| crystal | space group | system | functional | remark | result |
|---|---|---|---|---|---|
| BiClO2Sr | No. 11 | (0 1 0) surface plane, d_slab = 6.3 Å | MACE-MPA-0 (machine-learned potential) | - | surface energy γ 0.53 J/m² |
| SbSnTe3 | No. 11 | substitutional silicon impurity at the antimony site, 1 out of 8 | r²SCAN+rVV10 | - | lattice parameter a 7.248 Å; b-axis lattice constant 4.229 Å; cell parameter along the c axis 10.46 Å; mean distance between the dopant and its 6 nearest neighbours 2.853 Å; relative change in mean atomic volume -1.163 % |
| Nb4Ru5Zn | No. 123 | neutral niobium-on-ruthenium antisite (next to 8 Nb and 6 Ru), 40-atom simulation cell, with respect to the elemental phases | r2SCAN meta-GGA | - | energy of formation -0.35 eV |
| CuIrS2 | No. 11 | - | DFT-LDA | doubtful | directional harmonic mean hole mass ⟨1/m_h*⟩⁻¹ 0.765 m_e |
| LuO3Sc | No. 62 | (0 0 1) surface plane, d_slab = 10.6 Å | DFT (PBEsol) | - | E_vac − E_VBM 5.79 eV |
| MgRh6Si4 | No. 187 | neutral rhodium-site vacancy (5-fold site), 33-atom simulation cell | HISS | - | DOS near E_F (about ±0.4 eV) 0.252 states/eV per atom |
| ordered PbS0.2Se0.8 | No. 87 | (1 0 0) surface plane, d_slab = 9.6 Å | r2SCAN meta-GGA | - | surface energy γ 0.31 J/m² |
| CSc2 | No. 164 | - | MS-PBEl | - | DOS near E_F (about ±0.2 eV) 0.781 states/eV per atom; average Fermi velocity 2.197 10⁵ m/s |
| Hf2N5NbZr2 | No. 107 | (1 1 0) surface plane, d_slab = 6.7 Å | r²SCAN+SOC | doubtful: it includes the strain energy of another functional's geometry | surface energy γ 1.58 J/m² |
| alpha-BiFeO3 | - | substitutional arsenic impurity at the oxygen site, 1 out of 18 | DFT (PBEsol) | - | substitution energy E_sub 4.28 eV |
| Co5GeSi4 | P4/m | (110) surface, 4.5 Å film | BEEF-vdW | - | electron work function 4.96 eV |
| AsBaF | No. 63 | (0 0 1) surface plane, d_slab = 8.7 Å | r2SCAN meta-GGA | - | mean NN distance 2.498 Å; z_max − z_min of the slab's atomic positions 6.568 Å; shortest interatomic distance 2.346 Å |
| LaLi2O4Sb | No. 74 | - | r2SCAN meta-GGA | - | directional harmonic mean hole mass ⟨1/m_h*⟩⁻¹ 0.208 m_e |
| Ni3RhTa2 | No. 38 | - | r2SCAN meta-GGA | - | formation energy per atom -0.36 eV per atom |
| Au5Cu6Pt | No. 71 | - | r2SCAN meta-GGA | - | formation energy per atom -0.09 eV per atom |
| FeSn2Y6 | No. 189 | (10-10) surface plane, d_slab = 20.9 Å | r2SCAN meta-GGA | - | net magnetic moment μ 0.11 μ_B/atom |
| AlCuRhTi | No. 216 | substitutional silicon impurity at the aluminum site, 1 out of 8 | SevenNet-0 (machine-learned potential) | - | substitution energy E_sub 0.35 eV |
| Ni2Pt | No. 12 | (1 0 0) surface plane, d_slab = 7.7 Å | HSE06 hybrid DFT | doubtful: the cells may be in different spin or electronic states, so their differences needn't come from the stated change | net magnetic moment μ 0.88 μ_B/atom |
| Ag2Au3In | No. 10 | (0 0 1) surface plane, d_slab = 6.4 Å | DFT (PBEsol) | doubtful: the k-mesh, or the interpolation on it, may be too coarse | electron work function 4.62 eV |
| CaCl6CsMn | No. 5 | substitutional iodine impurity at the chlorine site (site 1 of 3), 1 out of 18 | PBE0-1/3 | - | calculated occupied-unoccupied gap 3.062 eV; total magnetic moment per cell 12 μB; highest spin magnetic moment among all atomic sites 4.061 μB |
| As2CuLu | No. 129 | (1 0 0) surface plane, d_slab = 7.6 Å | r²SCAN+SOC | - | DOS near E_F (about ±0.2 eV) 0.138 states/eV per atom |
| PdP3 | Im-3 | S substituting for P, 1 in 24 | DFT (PBEsol) | - | substitution energy E_sub 0.48 eV |
| CdMgSe3Zn | No. 186 | (10-10) surface plane, d_slab = 3.6 Å | r2SCAN meta-GGA | - | E_vac − E_VBM 5.87 eV |
| LaMg2Y2 | No. 63 | (0 0 1) surface plane, d_slab = 8.2 Å | vdW-DF-C09 | - | DOS near E_F (about ±0.2 eV) 1.297 states/eV per atom |
| Ti3MoAlCo | Amm2 | - | DFT (PBEsol) | - | formation energy per atom -0.31 eV per atom |
| Ge2O8TiZr | No. 8 | neutral oxygen-site vacancy (site 8 of 8), 36-atom simulation cell, with respect to the elemental phases | SevenNet-l3i5+D3(BJ) (machine-learned potential) | - | energy of formation 4.96 eV |
| CoTa8 | No. 139 | (1 1 0) surface plane, d_slab = 13.5 Å | N12 | doubtful: it includes the strain energy of another functional's geometry | surface energy γ 2.82 J/m² |
| BaSrCu | P1 | - | HSE06 hybrid DFT | doubtful | calculated occupied-unoccupied gap 0.089 eV |
| ordered K0.6Na0.4I | No. 71 | (0 1 0) surface plane, d_slab = 10.3 Å | r²SCAN+SOC | doubtful: it includes the strain energy of another functional's geometry | surface energy γ 0.10 J/m² |
| BaRh3Zn2 | P6/mmm | - | r2SCAN meta-GGA | - | C33 208.6 GPa; C44 54.57 GPa; Poisson's ratio (Voigt–Reuss–Hill average) 0.319; longitudinal sound velocity v_l (polycrystalline) 4.556 km/s; transverse sound velocity v_t of the polycrystalline aggregate 2.349 km/s; Debye characteristic temperature from elastic data 298.4 K |
| CdCu16Mg3Ta4 | No. 215 | - | r2SCAN meta-GGA | - | formation energy per atom 0.11 eV per atom |
| Sr2MnSi2O7 | P-421m | neutral Sr-on-Mn antisite, 48-atom cell | DFT (PBEsol) | - | total magnetic moment per cell 15 μB; highest spin magnetic moment among all atomic sites 4.033 μB |